Computed values

- intermetallic CrNiRhIr (#25): r2SCAN DOS at E$_F$ 0.95 per eV per atom
- yttrium nickel silicide (YNi$_6$Si$_6$) (#117): r2SCAN DOS at E$_F$ 0.27 per eV per atom
- intermetallic Ni$_2$TiGa (#194): r2SCAN DOS at E$_F$ 0.64 per eV per atom
- C$_2$GePTa$_4$ (#187): r2SCAN DOS at E$_F$ 0.25 per eV per atom
- strontium manganese copper arsenide (SrMnCuAs$_2$) (#119): r2SCAN DOS at E$_F$ 0.22 per eV per atom
- VFeRh14 (P4/mmm): r2SCAN DOS at E$_F$ 1.09 per eV per atom
- intermetallic Ni$_3$Pd$_2$Ga$_8$ (#65): r2SCAN DOS at E$_F$ 0.35 per eV per atom
- ZrAg5 (C2/m): r2SCAN DOS at E$_F$ 0.46 per eV per atom